Q: What does SevenNet-l3i5 (machine-learned potential) give for a neutral B-site vacancy in BSF in P21/m, No. 11 (24-atom cell, from the pure elements) (remark: doubtful: it includes the strain energy of another functional's geometry)?
A: The E_f is 3.01 eV.

Task: estimate the rVV10 result for a sheet of ordered HfS0.2Se1.6Te0.2 in Cm, No. 8 (1 layer).
Answer: EA 5.01 eV

Task: estimate the vdW-DF2 result for a (001)-oriented Pt5PdCu6 surface in P2/m, No. 10 (19.5 Å film).
Answer: E_vac − E_F 5.61 eV

Q: What does HSE06 give for a neutral Ga-site vacancy in ordered In0.25Ga0.5Al0.25Sb in P-4m2, No. 115 (32-atom cell)?
A: The theoretical max. energy gap near E_F is 0.511 eV and the theoretical energy gap between occupied and unoccupied states is 0.000 eV.

Task: estimate the r2SCAN result for a Hf atom occupying a Sc lattice site in Sc2InF7 in Cmmm, No. 65 (1 in 8).
Answer: lattice parameter a 6.572 Å, lattice parameter b 10.82 Å, lattice parameter c 4.084 Å, average nearest-neighbor distance at the 7-coordinate dopant site 2.060 Å and relative change in mean atomic volume 1.574 %

Task: estimate the r2SCAN+D3(BJ)-ATM result for neutral C at an interstitial site in Ca2In8Ga in P4/mmm, No. 123 (33-atom cell, from the pure elements) (remark: doubtful: it includes the strain energy of another functional's geometry).
Answer: E_f 2.30 eV

Task: estimate the HSE06 result for a neutral Al-on-W antisite in Nb6WAl in Pm-3 (32-atom cell).
Answer: near-Fermi-level density of states (DOS, window half-width ≈ 0.4 eV) 0.715 states/eV per atom

Q: What does r2SCAN+D3(BJ) give for a (010)-oriented Hf2NbVN4 surface in Cm, No. 8 (4.7 Å film) (remark: doubtful: it includes the strain energy of another functional's geometry)?
A: The γ_surf is 3.14 J m-2.

Q: What does PET-OMat-S (machine-learned potential) give for Ti6W3Co2Ni in Cmmm, No. 65?
A: The polycrystalline transverse sound velocity is 2.434 km s⁻¹ and the Debye temperature (elastic) is 332.5 K.

Task: estimate the HSE06 result for a (100)-oriented SrRhGa surface in P4/nmm, No. 129 (13.1 Å film) (remark: doubtful: it includes the strain energy of another functional's geometry).
Answer: γ_surf 1.01 J m-2

Task: estimate the SCAN result for a (100)-oriented GaAlBAs3 surface in Imm2, No. 44 (11.3 Å film).
Answer: ionization potential (IP) 4.83 eV

Q: What does MACE-MPA-0 (machine-learned potential) give for a Hf atom occupying a Zn lattice site in spinel ZnGa2O4 in Fd-3m, No. 227 (1 in 8)?
A: The substitution energy is -3.47 eV.

Task: estimate the r2SCAN result for a (11-20)-oriented RbAmO2F2 surface in R-3m, No. 166 (8.5 Å film).
Answer: theoretical E_gap 0.67 eV

Task: estimate the LDA result for Zr3TiVN5 in Imm2, No. 44 (remark: not the ground state).
Answer: magnetic moment 0.12 μB per atom

Q: What does PBEsol give for a (010)-oriented Mg4La2NiAu surface in Amm2, No. 38 (11.0 Å film)?
A: The γ_surf is 1.02 J m-2.

Q: What does MACE-MPA-0 (machine-learned potential) give for Zr2Pd3NiAl2 in P3m1, No. 156?
A: The E_form is -0.77 eV/atom.

Q: What does r2SCAN give for CsO4I in I41/amd?
A: The hole conductivity effective mass (directional harmonic mean) is 4.313 m_e.

Task: estimate the PET-MAD-S 1.6 (machine-learned potential) result for a (100)-oriented ordered CdS0.4Se0.6 surface in Imm2, No. 44 (4.2 Å film).
Answer: γ_surf 0.33 J m-2

Q: What does PBEsol give for a (110)-oriented NiAlGe surface in F-43m, No. 216 (5.9 Å film)?
A: The γ_surf is 1.54 J m-2.

Q: What does optB88-vdW give for Ti3Co4Cu in R-3m, No. 166?
A: The near-Fermi-level density of states (DOS, window half-width ≈ 0.4 eV) is 0.805 states/eV per atom.

Q: What does HISS+SOC give for a (010)-oriented CsBr3 surface in Pnma, No. 62 (16.4 Å film)?
A: The ionization potential (IP) is 7.13 eV.

Q: What does r2SCAN+rVV10 give for a Pb atom occupying an In lattice site in a sheet of ordered In0.5Ga0.5Te (1 in 9)?
A: The total magnetization of the cell is 1 μ_B and the largest on-site spin moment is 0.180 μ_B.

Task: estimate the v2-sregTM result for Ca2Ir3RhP4 in C222.
Answer: near-Fermi-level density of states (DOS, window half-width ≈ 0.4 eV) 0.425 states/eV per atom

Q: What does HSE06 give for a (11-20)-oriented ordered Mg0.25Hg0.75Se0.25Te0.75 surface in R3m, No. 160 (11.3 Å film)?
A: The theoretical E_g^dir is 1.314 eV.